optB88-vdW//r²SCAN+rVV10 run on hydroxylated m-ZrO2(-111) with 4.5 bridging OH/nm², reaction O-H* + MoCp2H2 → O-MoH2(C5H5)* + CpH (MoCp2H2 = bis(cyclopentadienyl)dihydridomolybdenum), surface cell area 1.33 nm² (remark: r2SCAN+rVV10 missed its lab check on barriers) finished: E_TS − E(separated reactants) = 0.45 eV
LAK on r²SCAN geometries run on low-density a-InGaZnO4 model with ρ = 4.75 g·cm⁻³, O atom (bonded to 2 In and 2 Zn; 3.12 Å from the defect) at interstitial H (charge -1; as a hydroxyl; nearest metals In at 2.5 Å, Zn at 2.6 Å, In at 2.8 Å, Zn at 2.8 Å and Zn at 2.8 Å) (remark: such values missed their lab check; a learned potential made the glass; metals trap two of the electrons, and in HSE06 such forms are almost never as stable as charge +1; includes a lasting rearrangement of the glass) finished: C_Q (e²qQ/h) of ¹⁷O = 2.46 MHz
PW6B95-D3(BJ)//ωB97X-D3(BJ) run on the gas-phase ligand exchange Ir(CH2CHCH2)(CO)3 + AlH3 → IrH(CO)3 + AlH2(CH2CHCH2) (remark: not checked against measurements) finished: ΔH‡ (298 K, singlet path, vs. separated reactants) = -5.1 kJ/mol
CCSD(T)//PBE0-D3(BJ) run on gas-phase reaction AlH2(MeCp) → AlH + cyclo[C(CH3)CHCH2CHCH] (remark: the same calculation in ωB97M-V missed its lab check on main-group barriers; a bond opens before this saddle, over an unknown barrier) finished: ΔH‡ at 298 K for one step = 209.5 kJ/mol
rev-vdW-DF2//r²SCAN+rVV10 run on bare W(110) slab, reaction Hf(NMe2)4 → Hf(NMe2)3* + NMe2* (Hf(NMe2)4 = tetrakis(dimethylamido)hafnium) at a full inhibitor layer of HCOOH (bound by HCOOH → CHO2* + ½ H2; 7.4 per nm²), less one molecule per cell,, surface cell area 1.48 nm² (remark: not checked against measurements; the inhibitors move aside, over an unknown barrier) finished: E_TS − E(separated reactants) = 1.05 eV, E_a from the adsorbed state = 1.78 eV, ΔE_TS, inhibited minus uninhibited surface, each at its best site = 4.05 eV, reaction energy from the separated reactants to the adsorbed products = 0.14 eV
scalar-relativistic r²SCAN run on Y–Pd pair (neutral atoms, isolated), classical trajectories on the repulsive branch of the lowest potential curve found, Pd impinging on stationary Y, laboratory impact energy (remark: not checked against measurements) finished: nuclear stopping cross section per target atom at a projectile energy of 220 eV = 499 eV Å², nuclear stopping cross section per target atom at a projectile energy of 659 eV = 989 eV Å², nuclear stopping cross section per target atom at a projectile energy of 2197 eV = 1920 eV Å², nuclear stopping cross section per target atom at a projectile energy of 6591 eV = 3030 eV Å²
r²SCAN ΔSCF on r²SCAN+rVV10 geometries run on bare TiN(100) surface, O atom (bonded to C; 6.2 Å above the adsorbate-free surface's top heavy atom) of intact adsorbed Mo(CO)6, coverage = 0.86/nm2 (remark: not checked against measurements; a charge-transfer final state, so the main line may lie higher) finished: core-level shift (CLS) of O 1s, after addition of the surface's pre-adsorption work function, with respect to O bound to C in the free hexacarbonylmolybdenum(0) molecule = -3.84 eV, final-state (screening) part of the O 1s shift (relative to O bonded to C in gaseous hexacarbonylmolybdenum, after adding the adsorbate-free surface's work function) = -2.41 eV
LAK on r²SCAN geometries run on amorphous In2O3, In atom (with a share of the trapped electrons; neighbours O at 2.10, 2.16 and 2.19 Å; nearest metal In at 2.85 Å; 3.41 Å from the defect) at interstitial H (charge -1; as a hydroxyl; nearest metals In at 2.7 Å, In at 2.8 Å, In at 2.9 Å, In at 3.0 Å and In at 3.1 Å) (remark: such values missed their lab check, which had only other elements; a learned potential made the glass; it may ionize in a larger cell; metals trap two of the electrons, and in HSE06 such forms are almost never as stable as charge +1) finished: ¹¹⁵In nuclear quadrupole coupling constant (C_Q) = -241 MHz, EFG asymmetry parameter η = 0.80
r²SCAN+rVV10//rev-vdW-DF2 run on surface-bound SiF3N(CH3)2 on silicon-terminated C54-TiSi2(111) (remark: the same calculation in rev-vdW-DF2 missed its lab check on binding energies) finished: harmonic ΔG_ads at 200 °C, 10 Pa = 0.75 eV, harmonic ΔG_ads at 300 °C, 10 Pa = 1.00 eV, harmonic ΔG_ads at 400 °C, 10 Pa = 1.25 eV
r²SCAN run on Ca-Hf co-doped wurtzite GaN with 16.7% Ca and 16.7% Hf on the cation sites, zero stress, single Ga32Ca8Hf8N48 SQS, homogeneous polarization switching via the nonpolar h-BN-like phase (remark: the same calculation in r2SCAN+rVV10 missed its lab check; real films switch at far lower fields) finished: E_c,int from the path's maximum slope, forward direction = 22.9 MV/cm, intrinsic coercive field for backward switching, from the steepest slope of the energy path = 23.2 MV/cm
LAK on r²SCAN geometries run on amorphous phase of In-Ga-Zn-O with 1:3:6 cation stoichiometry, In atom (with a share of the trapped electrons; neighbours O at 2.14, 2.20, 2.27 and 2.35 Å; nearest metal Zn at 2.58 Å; 3.4 Å from the defect) at an O vacancy holding one H (charge -1; as H on metal; the missing O was bonded to 1 In, 1 Ga and 1 Zn; nearest metals Ga at 2.1 Å, Zn at 2.3 Å, Zn at 3.1 Å, In at 3.4 Å and Zn at 3.5 Å) (remark: such values missed their lab check, which had only other elements; a learned potential made the glass; it may ionize in a larger cell; metals trap two of the electrons, and in HSE06 such forms are almost never as stable as charge +1) finished: ¹¹⁵In nuclear quadrupole coupling constant (C_Q) = 237 MHz, EFG asymmetry parameter η = 0.43
HSE run on polar orthorhombic (Pca21) ZrO2 with Lu on 18.8% of the cation sites and compensating vacancies on 4.69% of the O sites, stress-free, one Zr26Lu6O61 SQS, monodomain, 1 = long axis, 3 = polarization direction with fluorite as the nonpolar reference (remark: not checked against measurements; the polar phase is strongly distorted) finished: piezoelectric modulus e31 = 0.40 C m⁻², piezoelectric modulus e32 = -0.76 C m⁻², piezoelectric modulus e15 = 0.15 C m⁻², piezoelectric modulus e24 = 0.52 C m⁻²
transition-state theory on rev-vdW-DF2//r²SCAN+rVV10 run on Si0.5Ge0.5(100)-2×1 surface with one hydrogen atom bonded to each end of every dimer, reaction Si-H* + aniline → Si-NHPh* + H2, supercell area 1.22 nm², p_gas = 10 Pa (remark: this method missed its lab check on sticking probabilities; one random arrangement of the alloy) finished: log10 of the site-normalized net reaction rate in s⁻¹ at 150 °C, with competing channels neglected = -13.9, log10 of the site-normalized net reaction rate in s⁻¹ at 250 °C, with competing channels neglected = -11.3, log10 of the site-normalized net reaction rate in s⁻¹ at 350 °C, with competing channels neglected = -9.6, log10 of the site-normalized net reaction rate in s⁻¹ at 450 °C, with competing channels neglected = -8.3
ωB97M-V//ωB97X-D3(BJ) run on reaction SnOCl⁺(g, rearranged) → SnO⁺(g) + Cl(g) (remark: not checked against measurements) finished: fragmentation energy at 0 K = 2.80 eV
r²SCAN+rVV10 run on SiO2 glass of ordinary density modelled by the bond-switching method, one CO2 molecule, TS geometry at one supercell's bottleneck, ringed by 7 Si and 7 O atoms and centred 2.04 Å from the nearest atom of the empty host, with a closest C–O contact of 2.38 Å (remark: the glass is a bond-switching model) finished: 7th highest guest harmonic frequency in the frozen-host approximation = 150 cm-1, 8th highest guest harmonic frequency in the frozen-host approximation = 120 cm-1
r²SCAN run on RuAl (ruthenium monoaluminide) (Pm-3m), substrate-free layer, 0.78 nm thick, parallel to the (111) plane, 9 atomic layers thick, Al-terminated top and bottom, top side covered with 6.5 ordered O adatoms per nm² (remark: this method missed its lab check on elements' work functions) finished: work function Φ averaged over both faces = 5.19 eV
r²SCAN-D4//ωB97X-D3(BJ) run on gas-phase dissociative ionization e⁻ + Al(Me-amd) → Al + Me-amd⁺ (rearranged) + 2 e⁻, Me-amd: N,N'-dimethylacetamidinato (remark: not checked against measurements) finished: E_th (thermochemical, 0 K) = 12.43 eV
r²SCAN-D4//ωB97X-D3(BJ) run on gaseous RuCl4 (remark: a ground state's spin is unsure) finished: energy of the quintet relative to the singlet = -11.8 kJ/mol, singlet–triplet splitting E(T) − E(S) = 18.0 kJ/mol
r²SCAN with HSE06 band edges run on C (carbon) (Fd-3m), interstitial Cu (Cu(i)) (remark: a lower state may be missing) finished: ZPL for capture of a valence-band hole (initial charge state 0) = 3.17 eV, relaxation energy for hole capture in charge state 0 = 0.39 eV, average vibrational quantum for hole capture by a center of charge 0 = 70 meV, classical barrier for nonradiative hole capture in charge state 0 = 4.94 eV, PL FWHM (300 K, hole capture, initial charge 0) = 0.42 eV
r²SCAN run on amorphous In-Zn-O with In:Zn = 1:1, 90 O atoms, non-defective cell, melt-quench realization 1 (remark: not checked against measurements; a learned potential made the glass) finished: σ of the initial-state O 1s CLS over atoms = 0.28 eV, lowest O 1s binding energy relative to the mean over O atoms (initial state) = -0.90 eV, max. initial-state O 1s BE shift (vs. the mean of these O atoms) = 0.59 eV
GGA-PBEsol run on rock-salt AlN co-doped with 4.17 at.% Li and 8.33 at.% Ti (cation basis), relaxed lattice parameters and positions (zero stress), one Al42Ti4Li2N48 SQS, no configurational averaging (remark: the same calculation in r2SCAN+rVV10 missed its lab check) finished: relative energy with respect to the wurtzite phase = 123.6 meV per formula unit
r²SCAN+rVV10 run on rock salt AlN with Ga on 16.7% of the cation sites, stress-free, one quasi-random Al40Ga8N48 cell finished: cell volume normalized per cation site = 16.81 Å3
RPBE//rev-vdW-DF2 run on c-[C(CHCH)CHCHCHCHCH]* + O* → c-[C(CHC)CHCHCHCHCH]* + OH* on Ru(10-11) finished: barrier height from the separately adsorbed reactants = 1.37 eV
ωB97M-V/SMD//B3LYP-D4 with no outer waters run on reaction of [Cu(H2O)6]²⁺ with C4H2O4²⁻ in water to give [Cu(C4H2O4)(H2O)3] and 3 H2O, ligand, in any protonation state: maleate (remark: this method missed its lab check; the method's mean absolute error on like measurements is 8.1 log units) finished: base-10 logarithm of the binding constant K at 25 °C = 16.0, standard molar Gibbs energy of reaction at 25 °C = -91.5 kJ/mol
HISS run on an O vacancy with added N near the interface of amorphous HfO2 on amorphous In2O3, 6.5 Å into the amorphous In2O3 from interface 1 (remark: one site in one model; a lower structure may be missing; includes a wider rearrangement of the stack; not checked against measurements) finished: energy released on binding a free N atom, with the Fermi level at the valence-band maximum of amorphous In2O3 = 9.62 eV, detachment energy of nitrogen as a free atom when the Fermi level lies at midgap of amorphous In2O3 = 6.66 eV, E_bind of N (isolated-atom reference, positive = stable against loss of the atom), E_F at the amorphous In2O3 CBM = 3.70 eV
r²SCAN+rVV10 run on short-circuited metal-insulator-metal stack (metal: W(110), insulator: wurtzite Al0.67Sc0.33N(0001)), 6 cation planes thick, ordered alloy with zigzag chains of the rarer cation, bcc W strained to fit the film, abrupt single-domain model, planes counted from the interface that the polarization points away from (remark: not checked against measurements) finished: Fermi-level density of states of cation layer 1 = 0.046 per eV per cation, Fermi-level density of states of cation layer 2 = 0.0045 per eV per cation, Fermi-level density of states of cation layer 3 = 0.00079 per eV per cation, Fermi-level density of states of cation layer 4 = 0.0012 per eV per cation, Fermi-level density of states of cation layer 5 = 0.0091 per eV per cation, Fermi-level density of states of cation layer 6 = 0.042 per eV per cation
RPBE run on adsorbed CH3F on the distorted bare c-TaN(100) surface, coverage 0.65 per nm², reacted: split into CH3 (on Ta) and F (on Ta), 1 C-F bond opened (remark: the same calculation in r2SCAN+rVV10 missed its lab check; the thin slab distorts; the surface is metastable, as it has a lower form; other products may be lower) finished: reactive chemisorption energy, gas-phase reference (negative = exothermic) = -2.85 eV
GGA-PBEsol run on interfacial Zn in the Cu(111)/Ti-TiN(111) coincidence interface (Ti-terminated TiN), one impurity atom per 0.66 nm², near-coincidence match of 4:3 surface cells, in-plane rotation 30°, misfit accommodated by straining TiN -2.4% and -2.4% (remark: the same calculation in r2SCAN missed its lab check; an idealized interface, with no sites tried inside the TiN; the conductor would break within itself first) finished: Δ(2γ_int) per solute atom in the Rice-Wang model, solute on the Cu fracture surface (negative = embrittling) = -0.18 eV
r²SCAN+rVV10 run on single indium adatom on suspended monolayer WSe2 (1H polytype) without defects (remark: not checked against measurements) finished: permeation barrier across the sheet, referenced to the landing site = 5.38 eV
ωB97M-V//ωB97X-D3(BJ) run on gas-phase dissociation Ir(dmae)⁺ → Ir + dmae⁺ (rearranged), dmae: 2-dimethylaminoethoxo (remark: not checked against measurements) finished: fragmentation energy at 0 K = 2.11 eV
scalar-relativistic CCSD(T) run on Sc–Ru pair (neutral atoms, isolated), lowest state found, head-on (180° c.m. scattering), c.m. energies (remark: not checked against measurements) finished: minimum approach distance at an energy of 10 eV = 1.380 Å, minimum approach distance at an energy of 30 eV = 1.223 Å, minimum approach distance at an energy of 100 eV = 1.004 Å, minimum approach distance at an energy of 300 eV = 0.800 Å, minimum approach distance at an energy of 1000 eV = 0.583 Å, minimum approach distance at an energy of 3000 eV = 0.400 Å
RPBE on r²SCAN+rVV10 geometries run on a shorted capacitor of wurtzite Al0.67Sc0.33N (0001) between Al(111) electrodes, 8 cation planes thick, ordered alloy with zigzag chains of the rarer cation, fcc Al strained to fit the film, abrupt single-domain model, with 1/3 H added for each outermost cation at its top interface, polarized away from the top interface (remark: not checked against measurements; an electrode reconstructed; an electrode reconstructed in the reference capacitor; includes any change in the interface's reconstruction) finished: energy change from the stoichiometric interface (relative to H2 at 0 K, uncorrected) = 0.28 eV per H added